DFT results

Formula; Space group; Functional; Remark; Electron band mass [m₀]
RbBaSb; P6_3/mmc; LAK; -; 0.32
ordered Cd0.25Mg0.75O; R3m; PBEsol; -; 0.31
ordered Sc0.2In0.8N; I4/m; TASK; -; 0.17
Zn3WN4; I-42m; TASK; doubtful; 0.69
Cu2CdSiS4; I-42m; PBEsol; -; 0.17
Cd2Zn2SeS3; C2; r²SCAN; -; 0.16
ordered AlP0.8As0.2; I-4; PBEsol; doubtful; 0.32
Cs3KAu2P2; Pm; r2SCAN+D3(BJ)-ATM; -; 0.40
CsBaBr3; Pnma; r²SCAN; -; 0.38
Mg2HgZn3Se6; P3m1; PBEsol; -; 0.08
LiH3S2; C2/m; r2SCAN+D3(BJ); -; 0.54
Ba2SH2; P-3m1; r2SCAN+D3(BJ); -; 0.69
TiZrPtSe6; P312; rVV10; doubtful: the gap is so narrow that the bands may be inverted; 1.13
Ga4AlP2BiSb2; Cm; HSE06; -; 0.06
Ag3SbS2Te2; C2; r2SCAN+D4; doubtful: the gap is so narrow that the bands may be inverted; 0.08
Na4SrAs2; R-3m; r2SCAN+SOC; -; 0.12
Sr3PbSe4; P4/mmm; PBEsol; -; 0.17
CaAu2GeS4; I222; HSE06; -; 0.33
K2PbSe2; P-3m1; TASK; -; 0.50
InScAlN3; C2/m; r²SCAN; -; 0.61
CaInAsO; P6_3mc; r2SCAN+D3(BJ)-ATM; -; 0.18
Al3PBiSb; P3m1; HSE06; -; 0.19
ZrSe2; I-42d; PBEsol; -; 1.01
Sc2Ga3AlN6; Cmmm; PBEsol; -; 0.26